DFT results

formula, symmetry, system, theory, remark, result
Li7Nb, "Fm-3m, No. 225", -, PBEsol, -, V/N 18.0 Å³ per atom
AlBNP, "C2/m, No. 12", -, HSE06, -, calculated band gap E_g 2.12 eV
TaMg2N3, "C2/c, No. 15", -1.5% uniaxial strain along [010], mBEEF, -, calculated band gap E_g 1.96 eV
ZnRbP, "P-6m2, No. 187", -, PET-MAD-S 1.6 (machine-learned potential), -, formation energy from the elements -0.57 eV per atom
C9H4IN3S2, "P21/c, No. 14", -, r²SCAN+rVV10, doubtful: it includes the strain energy of another functional's geometry, formation energy from the elements 0.09 eV per atom
CoRu2W, "Pmm2, No. 25", -, HSE06, -, formation energy from the elements 0.16 eV per atom
C6H4BCl3N2Te, C2/m, -, PBEsol+D3(BJ), doubtful: it includes the strain energy of another functional's geometry, formation energy from the elements -0.23 eV per atom
SnSc4GeSe2, "P2/m, No. 10", -, LAK, -, calculated band gap E_g 0.00 eV
TiPt, "Pnma, No. 62", -, EV93, -, DOS near E_F (about ±0.4 eV) 0.857 states/eV per atom
NaB6C, Amm2, -, r2SCAN, -, CBM effective mass 0.35 mₑ
GdRbTe2, "R-3m, No. 166", -, PET-OMat-S (machine-learned potential), -, formation energy from the elements -1.42 eV per atom
Fe2Se3O12, "P21/c, No. 14", -, HISS, not the ground state, V/N 13.6 Å³ per atom
ordered W0.5Mo0.5Ni, "P4/mmm, No. 123", -, rMS-RPBEl, -, DOS near E_F (about ±0.2 eV) 1.009 states/eV per atom
Co3Cr, "Pm-3m, No. 221", -, PBEsol, -, DOS near E_F (about ±0.2 eV) 1.457 states/eV per atom; average Fermi velocity 2.060 10⁵ m/s; G_Hill 173.2 GPa; Hill Young's modulus E_H 434.3 GPa; elastic constant C11 459.1 GPa; elastic constant C12 211.4 GPa
In8Rh4Ni2SrBa, "P2/m, No. 10", -, PET-OMat-S (machine-learned potential), -, G_Hill 23.97 GPa; Hill Young's modulus E_H 63.38 GPa; Poisson's ratio (Hill) 0.322; longitudinal sound velocity v_l (polycrystalline) 3.418 km s⁻¹; v_t (polycrystal) 1.752 km s⁻¹; Debye temperature from elastic constants 207.8 K
MoW2SiC4, "P3m1, No. 156", -, HISS, -, calculated band gap E_g 0.00 eV